When MgScHf in P4/nmm, #129 is calculated with r²SCAN, the E_form is 0.0 eV/atom.

When BaRuZnP in P4/nmm is calculated with HSE06 (remark: doubtful: it includes the strain energy of another functional's geometry), the E_form is -0.7 eV/atom.

When Mn3Fe4Co in Pmm2 is calculated with MACE-MPA-0 (machine-learned potential), the E_form is 0.0 eV/atom.

We ran SevenNet-l3i5 (machine-learned potential) on Au6CuSn12 in R-3, #148 and found that its E_form is -0.1 eV/atom.

When As5P3 in P1 is calculated with LDA (remark: doubtful: it relaxed to a cell whose proportions differ from the given one's by over 8%), the E_form is 0.1 eV/atom.

When TiMn3Co4 in Im-3m, #229 is calculated with r²SCAN (remark: doubtful), the E_form is -0.3 eV/atom.

When Pb3Sn3S2Se4 in P-3m1, #164 is calculated with HSE06 (remark: doubtful: it includes the strain energy of another functional's geometry), the E_form is -0.5 eV/atom.

We ran LDA on Ba4Sr2Ca3 in C2/m, #12 (remark: doubtful: it includes the strain energy of another functional's geometry) and found that its E_form is 0.1 eV/atom.

When Sr3CaS4 in Cmmm is calculated with LDA (remark: doubtful: it includes the strain energy of another functional's geometry), the E_form is -2.3 eV/atom.

We ran rMS-RPBEl on CaYSe2 in P4/mmm, #123 (remark: doubtful: it includes the strain energy of another functional's geometry) and found that its E_form is -1.8 eV/atom.

We ran vdW-DF-cx on Zr2TiPtS8 in P2/m, #10 (remark: doubtful: it includes the strain energy of another functional's geometry) and found that its E_form is -1.3 eV/atom.

When tetragonal YNbO4 in I41/a is calculated with r2SCAN+D3(BJ), the E_form is -3.5 eV/atom.

We ran PET-OMat-S (machine-learned potential) on SmRh2Ge2 in I4/mmm, #139 and found that its E_form is -0.9 eV/atom.

When Fe2Ir2O7 in Fd-3m, #227 is calculated with PBEsol (remark: not the ground state), the E_form is -0.9 eV/atom.

When NiAl2O4 spinel is calculated with vdW-DF2, the E_form is -2.6 eV/atom. Measurements on it find a formation enthalpy of -1939 kJ/mol (cubic, 298 K).

When Sc2CuAg3Al6 in P-6m2 is calculated with PET-OMAD-S (machine-learned potential), the E_form is -0.3 eV/atom.

We ran WC on a sheet of Sn2GeS3 (remark: doubtful: it includes the strain energy of another functional's geometry) and found that its E_form is -0.3 eV/atom.

We ran PET-OMat-S (machine-learned potential) on Au3Zn5Cu3 in Cm, #8 and found that its E_form is -0.2 eV/atom.

We ran r²SCAN on ordered MgGeSb0.5As1.5 in C2, #5 and found that its E_form is -0.3 eV/atom.

When Ti2NbRu3 in P4/mmm, #123 is calculated with MACE-MPA-0 (machine-learned potential), the E_form is -0.6 eV/atom.

We ran BEEF-vdW on Hf2Zr2Ni3As8 in P-4m2, #115 (remark: doubtful: it includes the strain energy of another functional's geometry) and found that its E_form is -0.7 eV/atom.

When Ba4AgZn in P4/mmm is calculated with optB88-vdW (remark: doubtful: it includes the strain energy of another functional's geometry), the E_form is -0.2 eV/atom.

When Hf2CSe in R3m, #160 is calculated with r²SCAN, the E_form is -1.3 eV/atom.

We ran HSE06 on IrCo5 in P-62m, #189 (remark: doubtful: it includes the strain energy of another functional's geometry) and found that its E_form is 0.1 eV/atom.

We ran SevenNet-l3i5 (machine-learned potential) on TaTi2Ni3Al18 in C2 (remark: doubtful: it relaxed to a cell whose proportions differ from the given one's by over 8%) and found that its E_form is -0.3 eV/atom.

When Zr3SnS8 in Cm is calculated with rev-vdW-DF2, the E_form is -1.4 eV/atom.

We ran HSE06 on UWB4 in Cmmm (remark: doubtful: it includes the strain energy of another functional's geometry) and found that its E_form is -0.6 eV/atom.

When RuCuZn2 in Fm-3m, #225 is calculated with HSE06 (remark: doubtful: it includes the strain energy of another functional's geometry), the E_form is -0.1 eV/atom.

When TiNb2Ru3 in P-3m1, #164 is calculated with r2SCAN+SOC, the E_form is -0.4 eV/atom.

When Y3Sc2AlN6 in Cm, #8 is calculated with SevenNet-0 (machine-learned potential), the E_form is -1.6 eV/atom.

When a sheet of MgBi2Te4 in R-3m (1 layer) is calculated with GAM (remark: doubtful: it includes the strain energy of another functional's geometry), the E_form is -0.2 eV/atom.

We ran HSE06 on scheelite-type ZrGeO4 and found that its E_form is -2.7 eV/atom.